Simulation summary

Q: What does DD-PBE0 on HSE06 geometries give for the vacancy–S complex (V(Ga)–S(P)) in zinc-blende gallium phosphide (charge 0, spin 1, about C3v symmetry, nucleus: Ga with 4 P at 2.34 to 2.37 Å, 2.34 Å from the atom with the most spin, mean of 3 alike)?
A: The net spin on the atom (in its Voronoi cell) is 0.006 electrons.

Q: What does HSE06 on r2SCAN geometries give for an O atom (bonded to 3 Ga at 1.82 to 2.00 Å) in amorphous Ga2O3 (defect-free, quenched sample 6) (remark: such values missed their lab check; a learned potential made the glass)?
A: The quadrupole coupling C_Q of ¹⁷O is 5.86 MHz.